Computed values

| compound | space group | system | method | remark | result |
|---|---|---|---|---|---|
| trigonal Sn5SSe5Te4 | #156 | (0001) biaxial strain, ε = +1% | r2SCAN+D3(BJ) | - | lattice parameter a 3.957 Å; cell length c 31.66 Å; density 5.921 g/cm³; mean nearest-neighbour (NN) spacing 2.795 Å; shortest Te nearest-neighbour distance 2.899 Å; longest center-to-vertex distance in the Te coordination polyhedron 2.915 Å |
| MoGa | Pm-3m | - | WC | doubtful: it includes the strain energy of another functional's geometry | enthalpy of formation 0.1 eV per atom |